First-principles data

We ran r²SCAN+rVV10 on the reaction Si-O + H2 → Si-H + H-O of one molecule with one Si-O bond in Si30C10O55H30 supercell representing OSG (SiCOH) with 1 terminal methyl per 3 Si (attack at Si bearing 3 O and 1 C, leaving O attached to 2 Si with a bond angle of 145°, at one 1.63 Å bond selected for a low-energy product) (remark: the glass is a bond-switching model) and found that its zero-point correction to the energy of the molecule beside the bond before it reacts (relative to the free gas and the empty glass) is 0.05 eV, its zero-point correction to the transition-state energy (relative to the free gas and the empty glass) is 0.13 eV and its zero-point correction to the reaction energy (from the free gas and the empty glass) is 0.24 eV.
When the reaction Si-O + H2O → Si-OH + H-O of one molecule with one Si-O bond in borosilicate glass with four B to 15 Si (modelled as Si30B8O72) (at one 1.63 Å bond picked as typical, with the attacked Si bonded to 4 O, and the leaving O to 2 Si at an angle of 140° to the bond) is calculated with r²SCAN+rVV10 (remark: the glass is a bond-switching model), the zero-point correction to the energy of the molecule beside the bond before it reacts (relative to the free gas and the empty glass) is 0.06 eV, the zero-point correction to the transition-state energy (relative to the free gas and the empty glass) is 0.01 eV and the zero-point correction to the reaction energy (from the free gas and the empty glass) is 0.11 eV.
When the reaction Si-N + HF → Si-F + H-N of one molecule with one Si-N bond in a-SiBCN containing 8 at.% H (Si28B24N54C8H10 cell) (single typical site: bond length 1.78 Å, Si under attack with 4 N neighbors, departing N with 3 Si neighbors and angles to the bond of 111° and 122°) is calculated with r²SCAN+rVV10 (remark: the glass is a bond-switching model; this glass's gap and easiest reactions may be those of defects), the zero-point correction to the energy of the molecule beside the bond before it reacts (relative to the free gas and the empty glass) is 0.04 eV, the zero-point correction to the transition-state energy (relative to the free gas and the empty glass) is -0.01 eV and the zero-point correction to the reaction energy (from the free gas and the empty glass) is 0.12 eV.
When the reaction In-O + H2O → In-OH + H-O of one molecule with one In-O bond in In2O3 in the amorphous state (for one 2.02 Å In–O bond chosen for its low-energy transition state, attacked In coordinated by 6 O, leaving O by 3 In, In–O–In angles 98° and 138° to that bond) is calculated with r²SCAN+rVV10 (remark: a learned potential made the glass; other bonds change too), the zero-point correction to the energy of the molecule beside the bond before it reacts (relative to the free gas and the empty glass) is 0.08 eV.
When the reaction Si-CH3 + H2 → Si-H + CH4 of one molecule with one Si-CH3 bond in amorphous SiC:H with a hydrogen content of 42 at.% (simulation cell Si40C44H60) (at one 1.88 Å bond picked for a low transition state and for a low product, with the attacked Si bonded to 2 C and 2 Si, and the leaving C to 3 H and 1 Si at angles of 108°, 109° and 114° to the bond) is calculated with r²SCAN+rVV10 (remark: the glass is a bond-switching model), the zero-point correction to the energy of the molecule beside the bond before it reacts (relative to the free gas and the empty glass) is 0.13 eV and the zero-point correction to the reaction energy (from the free gas and the empty glass, with the by-product removed to the gas) is 0.15 eV.
We ran r²SCAN+rVV10 on the reaction Si-CH3 + H2S → Si-SH + CH4 of one molecule with one Si-CH3 bond in organosilicate glass (SiCOH) with two methyl groups to three Si (modelled as Si27C18O45H54) (at one 1.84 Å bond picked as typical, with the attacked Si bonded to 3 O and 1 C, and the leaving C to 3 H and 1 Si at angles of 111°, 111° and 111° to the bond) (remark: the glass is a bond-switching model) and found that its zero-point correction to the energy of the molecule beside the bond before it reacts (relative to the free gas and the empty glass) is 0.08 eV, its zero-point correction to the transition-state energy (relative to the free gas and the empty glass) is 0.01 eV and its zero-point correction to the reaction energy (from the free gas and the empty glass, with the by-product removed to the gas) is 0.07 eV.
When the reaction Si-F + H2O → Si-OH + HF of one molecule with one Si-F bond in fluorine-doped silicate glass (SiOF) with 7 at% F (Si36F8O68 supercell) (one 1.58 Å bond sampled as typical, leaving F initially bonded to 1 Si, attacked Si lying 1.58 Å from its F neighbour and 1.60, 1.62 and 1.62 Å from its three O neighbours) is calculated with r²SCAN+rVV10 (remark: the glass is a bond-switching model), the zero-point correction to the energy of the molecule beside the bond before it reacts (relative to the free gas and the empty glass) is 0.06 eV, the zero-point correction to the transition-state energy (relative to the free gas and the empty glass) is 0.00 eV and the zero-point correction to the reaction energy (from the free gas and the empty glass, with the by-product removed to the gas) is -0.02 eV.
We ran r²SCAN+rVV10 on the reaction P-O + H2 → P-H + H-O of one molecule with one P-O bond in Si32P4O74 supercell representing PSG with Si/P = 8 (one representative bond, r = 1.55 Å, attacked atom P (neighbors O ×4), leaving atom O (neighbors P ×1, Si ×1, bond angle 145°)) (remark: the glass is a bond-switching model) and found that its zero-point correction to the energy of the molecule beside the bond before it reacts (relative to the free gas and the empty glass) is 0.15 eV and its zero-point correction to the reaction energy (from the free gas and the empty glass) is 0.27 eV.
When the reaction Si-H + NH3 → Si-NH2 + H2 of one molecule with one Si-H bond in a-SiCN:H (21 at.% H, Si46N32C26H28) (at one Si–H bond of length 1.49 Å chosen for a low saddle-point energy, with nearest neighbours 1 H and 3 N for the attacked atom and 1 Si for the leaving atom) is calculated with r²SCAN+rVV10 (remark: the glass is a bond-switching model; this glass's gap and easiest reactions may be those of defects), the zero-point correction to the energy of the molecule beside the bond before it reacts (relative to the free gas and the empty glass) is 0.08 eV and the zero-point correction to the reaction energy (from the free gas and the empty glass, with the by-product removed to the gas) is -0.17 eV.
When the reaction P-O + H2O → P-OH + H-O of one molecule with one P-O bond in borophosphosilicate glass (Si28B6P4O75, B:P:Si = 3:2:14) (single site chosen for a low-energy product: bond length 1.58 Å, P under attack bound to 4 O, departing O bound to 1 P and 1 Si with a bond angle of 122°) is calculated with r²SCAN+rVV10 (remark: the glass is a bond-switching model), the zero-point correction to the energy of the molecule beside the bond before it reacts (relative to the free gas and the empty glass) is 0.08 eV.
When the reaction Si-O + H2O → Si-OH + H-O of one molecule with one Si-O bond in SiO2 in the amorphous state (attack on Si bonded to 4 O, cleaving one typical 1.63 Å bond to O that bridges 2 Si at 142°) is calculated with r²SCAN+rVV10 (remark: a learned potential made the glass), the zero-point correction to the energy of the molecule beside the bond before it reacts (relative to the free gas and the empty glass) is 0.06 eV and the zero-point correction to the reaction energy (from the free gas and the empty glass) is 0.11 eV.
We ran r²SCAN+rVV10 on the reaction Si-O + HBr → Si-Br + H-O of one molecule with one Si-O bond in OSG network (SiCOH) of composition Si22C22O33H66 with as many CH3 groups as silicon atoms (at one 1.64 Å bond picked for a low transition state, with the attacked Si bonded to O at 1.61, O at 1.64, O at 1.64 and C at 1.84 Å, and the leaving O to 2 Si at an angle of 127° to the bond) (remark: the glass is a bond-switching model) and found that its zero-point correction to the energy of the molecule beside the bond before it reacts (relative to the free gas and the empty glass) is 0.04 eV and its zero-point correction to the reaction energy (from the free gas and the empty glass) is 0.13 eV.
We ran r²SCAN+rVV10 on the reaction Si-Si + NH3 → Si-NH2 + H-Si of one molecule with one Si-Si bond in a-SiO_x with x = 1.5 (simulation cell: Si44O66) (cleaving one typical 2.33 Å bond, attacked Si center with 3 O and 1 Si ligands, leaving Si with 1 O and 3 Si, angles to the bond at the leaving atom 104°, 108° and 114°) (remark: the glass is a bond-switching model; other bonds change too) and found that its zero-point correction to the energy of the molecule beside the bond before it reacts (relative to the free gas and the empty glass) is 0.15 eV.
When the reaction Si-CH3 + HBr → Si-Br + CH4 of one molecule with one Si-CH3 bond in a-SiCN:H (39 at.% H, Si36N22C28H54) (single typical site: bond length 1.87 Å, Si under attack with 1 H and 3 C neighbors, departing C with 3 H and 1 Si neighbors at 105°, 113° and 114° to the bond) is calculated with r²SCAN+rVV10 (remark: the glass is a bond-switching model), the zero-point correction to the energy of the molecule beside the bond before it reacts (relative to the free gas and the empty glass) is 0.04 eV and the zero-point correction to the reaction energy (from the free gas and the empty glass, with the by-product removed to the gas) is 0.07 eV.
When the reaction Al-O + HF → Al-F + H-O of one molecule with one Al-O bond in Al2SiO5 in the amorphous state (for a single site chosen for its low-energy transition state, bond length 1.72 Å, the Al under attack bound to 4 O and the departing O to 1 Si and 1 Al at 121° to that bond) is calculated with r²SCAN+rVV10 (remark: a learned potential made the glass), the zero-point correction to the energy of the molecule beside the bond before it reacts (relative to the free gas and the empty glass) is 0.05 eV.
When the reaction Al-O + NH3 → Al-NH2 + H-O of one molecule with one Al-O bond in HfAl2O5 in the amorphous state (for one 1.8 Å Al–O bond chosen for its low-energy transition state, attacked Al coordinated by 4 O, leaving O by 3 Al, Al–O–Al angles 120° and 131° to that bond) is calculated with r²SCAN+rVV10 (remark: a learned potential made the glass; other bonds change too; includes a lasting rearrangement of the glass), the zero-point correction to the energy of the molecule beside the bond before it reacts (relative to the free gas and the empty glass) is 0.17 eV, the zero-point correction to the transition-state energy (relative to the free gas and the empty glass) is 0.01 eV and the zero-point correction to the reaction energy (from the free gas and the empty glass) is 0.14 eV.